Within optB88-vdW, In3Ga3P3SbAs2 [Cm] (remark: doubtful: it includes the strain energy of another functional's geometry) is found to have an energy of mixing ΔE_mix (reference states: InGaPAs and InGaPSb, both in space group P1) of 18.39 meV/atom.